{"formula": "MgCuP", "sg": "P63/mmc", "xc": "PET-OMat-S (machine-learned potential)", "remark": "without LO-TO splitting", "top zone-centre optical mode [cm-1]": 324}
{"formula": "intermetallic NiCu2Al", "sg": "F-43m", "xc": "MACE-MPA-0 (machine-learned potential)", "remark": "without LO-TO splitting", "top zone-centre optical mode [cm-1]": 292}